Simulation summary

La2Be2SiO7 (P-421m) by r2SCAN + spin-orbit coupling -> r2SCAN band gap with spin-orbit coupling 5.32 eV
SrCoIrGe2 (strontium cobalt iridium germanide) (I-4m2) by r2SCAN (remark: metallic, and in good metals electrons carry most of the heat) -> B/G 1.40, speed of longitudinal sound waves 4.35 km s⁻¹, shear-wave speed cs 2.64 km s⁻¹, Debye sound velocity vD 2.91 km s⁻¹, characteristic Debye temperature Θ 329 K, glass limit of κ_lat 0.77 W m⁻¹ K⁻¹